{"compound": "aqueous [Cd(SO4)(H2O)5]", "system": "octahedral, singlet, ligand bound by 1 sulfuryl O; ligand, in any protonation state: sulfate", "method": "B3LYP-D4/C-PCM with no outer waters", "bond length from Cd to the ligand's sulfuryl O [Å]": 2.282, "shortest bond length from Cd to water [Å]": 2.343, "longest bond length from Cd to water [Å]": 2.353}